Task: estimate the HSE06 result for KNi₂(SeO₄)₂(OH)·H₂O in Cm.
Answer: computed minimum direct energy gap 4.69 eV

Task: estimate the r²SCAN result for HfNi₄Cu in F4̄3m.
Answer: ε1 at 633 nm -14 and imaginary part of the relative permittivity at 633 nm 25

Task: estimate the HSE06 result for Mn₂ZrSe₄ in P4₁22.
Answer: computed band-gap energy 0.9 eV

Q: What does r²SCAN give for BaZnSn₄ in Cmcm?
A: The minimum Zn–Sn interatomic distance is 2.71 Å, the Sn–Sn nearest-neighbor distance is 2.83 Å and the minimum Ba–Sn interatomic distance is 3.58 Å.